compound	space group	theory	result
LiNaO6Ta2	R3, #146	GGA-PBE	crystal density 6.936 g cm⁻³; average nearest-neighbour interatomic distance 2.003 Å; unit cell dimension a 5.398 Å; lattice parameter c 13.88 Å; average distance from Li to its 6 nearest neighbors 2.247 Å; average distance from Na to its 6 nearest neighbors 2.455 Å
B2CaN6Zn5	I4/mmm, #139	GGA-PBE	crystal density 4.867 g cm⁻³; average nearest-neighbour interatomic distance 1.759 Å; unit cell dimension a 4.541 Å; lattice parameter c 15.64 Å; average distance from Ca to the nearest atom 2.271 Å; average distance from Zn to the nearest atom 2.047 Å